Simulation summary

At the PBEsol level, HfZr6In (Amm2) (+1.6% uniaxial strain along [001]) shows an electronic density of states near the Fermi level (within about 0.4 eV) of 1.233 states/eV per atom, an E_strain of 1.766 meV per atom and a uniaxial stress (+ tensile, − compressive) of 1.459 GPa.